{"compound": "wurtzite GaN", "space_group": "P63mc", "system": "As on N's site next to Be on Ga's site, charge 0, spin 1/2, about Cs symmetry, nucleus: N with 1 Be at 1.73 Å and 3 Ga at 1.94 to 1.98 Å, 3.02 Å from the atom with the most spin", "method": "r²SCAN on HSE06 geometries", "remark": "in a test radical the isotropic part was over 25% off the all-electron value", "isotropic ¹⁴N hyperfine coupling a [MHz]": 12.7, "axial ¹⁴N hyperfine coupling b (A∥ = a + 2b) [MHz]": 3.89}
{"compound": "wurtzite AlN", "space_group": "P63mc", "system": "Be on Al's site next to Li on Al's site, charge -1, spin 1, about C1 symmetry, nucleus: N with 3 Al at 1.89 to 1.90 Å and 1 Li at 2.30 Å, 3.44 Å from the atom with the most spin", "method": "HSE06", "isotropic ¹⁴N hyperfine coupling a [MHz]": 10.6, "axial ¹⁴N hyperfine coupling b (A∥ = a + 2b) [MHz]": 17.0, "quadrupole coupling eQVzz/h of ¹⁴N [MHz]": 5.36, "field-gradient asymmetry η": 0.02, "net spin on the atom (in its Voronoi cell) [electrons]": 0.731, "net s spin on the atom (in its PAW sphere) [electrons]": 0.017}
{"compound": "β-silicon nitride", "system": "B_Si-Al_Si associate, charge -1, spin 1/2, about Cs symmetry, nucleus: N with 3 Si at 1.73 to 1.75 Å, 2.84 Å from the atom with the most spin, mean of 2 alike", "method": "r²SCAN on HSE06 geometries", "remark": "in a test radical the isotropic part was over 25% off the all-electron value", "isotropic ¹⁴N hyperfine coupling a [MHz]": 5.97, "axial ¹⁴N hyperfine coupling b (A∥ = a + 2b) [MHz]": 4.15}